First-principles data

atomic Br adsorbed on bare Si(100), with buckled dimers (p(2×2)), coverage 0.85 per nm² by r²SCAN+rVV10 → minimum Br-Si distance between adsorbate Br and surface Si 2.25 Å